compound, space group, case, method, remark, ionization potential [eV]
Janus SnSSe, P3m1, "sheet, 2 layers", PBE+D3(BJ), doubtful, 6.34
GeCrTe3, "R-3, no. 148", "ultrathin sheet, 2 layers thick", LDA, -, 5.19
Cu2GeTe3, Imm2, "(100) surface, 4.3 Å film", PBEsol, -, 4.58
AgTlSe(010) slab, "Pnma, no. 62", 6.9 Å thin film, LDA, -, 4.93